Calculated properties

## Cr3 Ni1 (Pm-3n, #223), +1% biaxial strain in the (001) plane, other dimensions held
r²SCAN results
electronic density of states near the Fermi level (within about 0.2 eV): 1.437 states/eV per atom
E(ε) − E(0): 4.375 meV per atom
average in-plane normal stress (+ tensile, − compressive): 6.188 GPa

## Pu1 Si3 (Pm-3m, #221)
HISS results
remark: not the ground state; doubtful
electronic density of states near the Fermi level (within about 0.2 eV): 0.372 states/eV per atom
G_Hill: 103.4 GPa
E_Hill: 231.2 GPa
elastic constant C11: 191.3 GPa
elastic constant C12: 55.56 GPa
elastic constant C44: 137.2 GPa

## Ba2Pt2Au2BiAsP2 (P4mm)
r²SCAN results
remark: doubtful
electronic density of states near the Fermi level (within about 0.2 eV): 0.315 states/eV per atom

## TiTa4Hf5 (P4/mmm)
GGA-PBEsol results
electronic density of states near the Fermi level (within about 0.2 eV): 1.663 states/eV per atom
G_Hill: 28.86 GPa
E_Hill: 80.80 GPa
elastic constant C11: 154.1 GPa
elastic constant C12: 120.2 GPa
elastic constant C13: 127.7 GPa